DFT results

a Ge dangling bond (backed by two Ge and one O) near the interface of HfO2 on Ge(001) (0.4 Å into the Ge from interface 2, the lower (001) face of Ge against HfO2, total charge +1, reaction: Ge-H → bare Ge + H in a nearby bond) was studied in HSE06 (remark: one path at one site in one model; a carrier stays in the bands, so the reacting atoms have another charge; not checked against measurements), where its reaction energy, ΔE equals 1.20 eV.

aqueous [Bi(C2O4)2(H2O)3]⁻ (distorted pentagonal bipyramidal, singlet, ligand bound by 4 carboxyl O; ligand, in any protonation state: oxalate) was studied in ωB97M-V/SMD//B3LYP-D4 with no outer waters, where its Bi partial atomic charge (IAO) equals 1.79 e, its mean intrinsic atomic orbital charge per oxalate ligand equals -1.53 e, its mean q_IAO per H₂O ligand equals 0.09 e and its q_IAO(most positive H) equals 0.424 e.

Within ωB97X-D3(BJ), the oxidative addition Rh(acac)(CO) (g) + GeH4 (g) → RhH(GeH3)(acac)(CO) (g) (acac: acetylacetonate) is found to have a Hirshfeld charge q_Rh in reactant 1 of 0.26 e, a bond distance d(Ge–H) (reactant 2, reacting bond) of 1.53 angstrom, a Mayer bond order of the reacting Ge-H bond in the second reactant of 0.96 and a Hirshfeld atomic charge q(Ge) in the second reactant of 0.24 e.

A Ga atom (bonded to 4 O at 1.81 to 1.90 Å) in amorphous oxide of In and Ga in the atomic ratio 1:5 (defect-free quenched configuration #7) was studied in HSE06 on r2SCAN geometries (remark: such values missed their lab check; a learned potential made the glass), where its gallium-71 quadrupolar coupling C_Q equals 15.9 MHz.

5-atom Ti cluster on the Pt(111) surface (unreacted with the surface) was studied in PBEsol (remark: the same calculation in r2SCAN+rVV10 missed its lab check; a larger cell may hold a lower, longer shape), where its energy of the non-flat (heaped or upright) geometry referenced to the flat-lying geometry equals 1.91 eV.

monoclinic (P21/c) Hf0.5Zr0.5O2 with Sr on 3.12% of the cation sites and W on 3.12% of the cation sites (stress-free, one quasi-random Hf15Zr15SrWO64 cell) was studied in r²SCAN (remark: not checked against measurements), where its computed VBM–CBM gap (counting any defect levels) equals 2.71 eV.

Within HSE06 at r2SCAN's lattice, S_C-Ti_Si in 4H-silicon carbide [P63mc] (4H phase, +2 charge state, C_3v configuration) is found to have a mean separation of the defect's sulfur atom from 3 neighbouring silicon atoms of 2.184 angstrom.

Within r²SCAN, one Ar atom captured by the Os monovacancy in cubic OsAl [Pm-3m] (argon with 8 Al and 6 Os in its coordination shell) is found to have a QTAIM atomic charge q(Ar) of -0.28 e and a V_Bader(Ar) of 15.5 Å³.

Within r2SCAN + Kubo-Greenwood on PBEsol geometries, copper atoms randomly occupying aluminum lattice sites in cubic scandium trialuminide [Pm-3m] (12.0 defects per 100 lattice sites, i.e. 16% of the Al sublattice, static lattice, directionally averaged) is found to have a residual resistivity ρ0 of 48.1 micro-ohm cm and a residual electrical resistivity normalized by defect concentration of 4.0 μΩ cm per % of sites.

ferroelectric Pca21-phase Hf0.5Zr0.5O2 with uncompensated V_O (3.12% of O sites) ((001)-oriented film at -2% epitaxial strain, biaxial, one Hf16Zr16O62 special quasirandom structure, uniform switching through the t-phase) was studied in r2SCAN+rVV10, where its cell volume per cation at the saddle point equals 32.58 Å³ and its computed VBM–CBM gap (at the transition state) equals 1.37 eV.

Within HSE06 ΔSCF on r2SCAN+rVV10 geometries, a surface Y atom (bonded to 5 O, and to O of the adsorbate; 1.0 Å below the adsorbate-free surface's top heavy atom) beside intact adsorbed MoO2Cl2 on bare bixbyite Y2O3(111) (coverage 0.52 per nm²) (remark: its lab check passed, but had no case like this; partly dissociated, with a bond stretched by over 18%; at best metastable, as a reacted form is lower; less sure for a transition metal in a compound) is found to have an Y 3d5/2 relative binding energy (substrate line set to zero) of 0.51 eV.

Within r2SCAN+rVV10, an unsupported (101) thin film of I41/amd anatase TiO2 with a thickness of 6 metal-atom layers (2×1 cell, bare faces, 1 tantalum in place of titanium and 1 nitrogen in place of oxygen per 39 Å² cell, dopants in the middle layers) (remark: not checked against measurements) is found to have a solution energy (taking up monoclinic TaON and giving off rutile TiO2) of 0.520 eV per Ta and a magnitude of the dopant-induced change in the vacuum potential step across the slab of 0.00 eV.

a single Zn-for-Ti substitution 5.1 Å under the mixed Si–Ti termination of TiSi(210) (axes b < c < a) was studied in rev-vdW-DF2 (remark: this method missed its lab check on pure metals), where its E_sub (Zn replacing Ti, solid Zn and Ti as references) equals 3.15 eV.

Within LAK on r2SCAN geometries, an O atom (bonded to 2 In, 1 Ga and 1 Zn; 3.70 Å from the defect) at interstitial H (charge +1; as a hydroxyl; nearest metals Ga at 2.4 Å, In at 2.6 Å, Ga at 2.7 Å, Ga at 2.7 Å and In at 3.2 Å) in amorphous oxide with a metal composition of In:Ga:Zn = 3:2:1 (remark: such values missed their lab check; a learned potential made the glass; the sign means little, as η is near 1) is found to have a ¹⁷O quadrupole coupling constant (C_Q) of -2.35 MHz.

Within r2SCAN on PBEsol geometries, argon atoms randomly occupying rhodium lattice sites in cubic rhodium metal [Fm-3m] (2.9 for every 100 atomic sites of the perfect crystal) is found to have a N(EF) of 1.2 states/(eV atom).

Within HISS, an In vacancy near the interface of pseudomorphic In0.5Ga0.5As on InP(001) (8.1 Å into the In0.5Ga0.5As from interface 1, at a site bonded to 4 As, Fermi level at the VBM of In0.5Ga0.5As, against tetragonal In) (remark: one site in one model; a hybrid's energy for a metal is a doubtful reference; not checked against measurements) is found to have an E_form(q = -1) of 4.60 eV, an E_form(q = -2) of 5.14 eV and an E_form(q = -3) of 5.95 eV.